Computed values

We ran HISS on Cu2SnSe2S (Cc, No. 9) and found that its theoretical band gap by HISS is 0.61 eV and its theoretical excess of the least direct gap over the band gap by HISS is 0.00 eV.